Simulation summary

Crystal & Space group & Case & Theory & Remark & Result \\
\hline
ZrRu$_3$B (zirconium ruthenium boride) & Pm$\bar{3}$m & on the lattice of TaRu3B & DFT-PBEsol & - & bulk resistivity at room temperature 9.3 μΩ cm \\
Y-V-Ir-Al compound YVIr$_2$Al & I$\bar{4}$m2 & - & DFT-r2SCAN & - & heat of formation -0.83 eV per atom \\
Ag-Cu-Sn compound AgCu$_2$Sn$_2$ & P$\bar{6}$m2 & - & DFT (LDA) & - & electronic density of states near the Fermi level (within about 0.2 eV) 0.346 states/eV per atom; Hill-averaged shear modulus G$_H$ 12.12 GPa; Young's modulus E in the Hill approximation 34.92 GPa; elastic constant C$_{11}$ 125.8 GPa; elastic constant C$_{12}$ 118.6 GPa; elastic constant C$_{13}$ 52.07 GPa \\
Zr$_4$Hf$_4$SiGe$_3$ & I4mm & on the lattice of Zr4Ti4SiGe3 & DFT-r2SCAN & - & theoretical energy band gap 0.00 eV \\
Sr-Mn-Bi compound SrMn$_2$Bi$_2$ & P$\bar{3}$m1 & on the lattice of CaMn2Bi2 & DFT-r2SCAN & - & electronic density of states near the Fermi level (within about 0.2 eV) 0.306 states/eV per atom; spin polarization near E$_F$ -63.39 %; maximum local spin moment 4.593 Bohr magnetons \\
Mg2SnO4 & Cmc21 & - & DFT-PBEsol & - & lowest optical phonon frequency at Γ (imaginary shown as negative) -27.06 1/cm; average high-frequency dielectric constant 3.881; directionally averaged long-wavelength refractive index 1.970 \\
CoIr$_3$Sb$_4$Te$_4$ & R3 & -2.4% biaxial strain in the (0001) plane & SCAN+rVV10 & - & strain-induced change in total energy 22.22 meV atom⁻¹; ⟨σ$_∥$⟩ (tension positive) -7.333 GPa \\
Cr-Rh-Au compound Cr$_2$RhAu$_5$ & I4/mmm & - & DFT-r2SCAN & without LO-TO splitting & highest Γ-point phonon frequency 202 1/cm \\
Cu-Pd-Ag compound CuPdAg$_4$ & C2/m & - & DFT-HSE06 & - & heat of formation -0.03 eV per atom \\
Al3Ga2PAs4 & Imm2 & at 0.5 GPa & PET-OMAD-S (machine-learned potential) & - & lowest optical phonon frequency at Γ (imaginary shown as negative) 61.86 1/cm \\
LiSr$_2$NSe & P4/mmm & - & LMBJ & - & harmonic mean of the directional hole effective masses 0.826 mₑ \\
Hf$_3$Se$_2$ (hafnium selenide) & I4/mmm & +0.5% uniaxial strain along [110] & DFT (LDA) & - & volume per atom 20.0 Å³/atom \\
La$_2$Mn$_2$O$_3$Te$_2$ & I4/mmm & -1.6% biaxial strain in the (100) plane & DFT-HSE06 & without LO-TO splitting & highest Γ-point phonon frequency 447 1/cm \\
HgZnSeTe & R3m & - & B3LYP+SOC & - & theoretical direct band gap 0.423 eV \\
AgGa2AsSe2 & I-4m2 & - & DFT-PBEsol & - & Hill-averaged shear modulus G$_H$ 24.43 GPa; Young's modulus E in the Hill approximation 64.84 GPa; elastic constant C$_{11}$ 101.5 GPa; elastic constant C$_{12}$ 30.73 GPa; elastic constant C$_{13}$ 51.84 GPa; elastic constant C$_{33}$ 91.82 GPa \\
Cs4KRb3Te4 & P-43m & - & MACE-MPA-0 (machine-learned potential) & - & Hill-averaged shear modulus G$_H$ 3.28 GPa; Young's modulus E in the Hill approximation 9.00 GPa; maximum zone-centre vibrational frequency of the computational cell 77.03 1/cm; mixing energy relative to CsRbTe and CsKTe in the F$\bar{4}$3m structure 0.043 meV atom⁻¹; Poisson's ratio ν$_H$ in the Hill approximation 0.371; longitudinal wave velocity of the polycrystalline aggregate 2.180 km s⁻¹ \\
Ba$_4$Cd$_4$SiGe$_3$ & I4mm & - & DFT-PBEsol & - & Hill-averaged shear modulus G$_H$ 23.40 GPa; Young's modulus E in the Hill approximation 58.10 GPa; elastic constant C$_{11}$ 79.24 GPa; elastic constant C$_{12}$ 9.70 GPa; elastic constant C$_{13}$ 24.56 GPa; elastic constant C$_{33}$ 60.74 GPa \\
NaSbS2 & C2/c & - & PET-MAD-S 1.6 (machine-learned potential) & - & lattice thermal conductivity (κ$_{xx}$ + κ$_{yy}$ + κ$_{zz}$)/3 at room temperature 1.431 W/(m·K); average κ$_L$ at room temperature (isotopically pure) 1.436 W/(m·K) \\
LuSbI$_6$ & C2 & +2% biaxial strain in the (001) plane & optB88-vdW & - & theoretical energy band gap 2.30 eV \\
HfTi$_2$Cu$_2$NiAl$_3$ & Amm2 & - & r²SCAN+rVV10 & - & volume per atom 14.8 Å³/atom \\
hexagonal Ni$_3$N & - & +2.4% biaxial strain in the (10-10) plane, other dimensions held & WC & - & electronic density of states near the Fermi level (within about 0.2 eV) 0.658 states/eV per atom \\
spinel ZnV$_2$O$_4$ & - & - & PET-OMat-S (machine-learned potential) & not the ground state; without LO-TO splitting & highest Γ-point phonon frequency 635 1/cm \\
Li$_2$MgHgF$_6$ (lithium magnesium mercury fluoride) & R3 & +3% uniaxial strain along [0001], other dimensions held & HSE06+BSE & - & lowest direct exciton binding energy 1.488 eV; E$_{opt}$ (first bright exciton) 3.607 eV; refractive index n at 589 nm with electron-hole interaction 1.632 \\
Sr-Ag-In compound SrAgIn & Imm2 & -2.25% biaxial strain in the (001) plane & r²SCAN+rVV10 & - & electronic density of states near the Fermi level (within about 0.2 eV) 0.577 states/eV per atom; strain-induced change in total energy 6.550 meV atom⁻¹; ⟨σ$_∥$⟩ (tension positive) -1.625 GPa \\